DFT results

WN (space group P63/mmc) by GGA-PBEsol => ρ_calc 16.48 g/cm3, mean nearest-neighbour distance 2.176 Å, lattice parameter a 2.829 Å, lattice parameter c 5.753 Å, d_min(W–any atom) 2.176 Å [measured: WN (phase not stated): density = 15940 kg/m³]
VSnS4 (space group No. 156), +1% equibiaxial strain in (0001) by r2SCAN+rVV10 => largest on-site spin moment 1.317 μB
BaAl2SnO6 (space group No. 121) by GGA-PBEsol => calculated band gap 0.83 eV
Mg3HgF8 (space group Pmmm) by SevenNet-l3i5+D3(BJ) (machine-learned potential) => E_form -3.00 eV atom⁻¹